Computed values

We ran r²SCAN0 on CCl₃F₃Si (space group C2/m) (+2.4% strain along [100], no Poisson relaxation) and found that its computed minimum vertical band gap is 9.075 eV. When Lu₃O₄At (space group P4/mmm) is calculated with PBEsol, the computed minimum vertical band gap is 1.181 eV.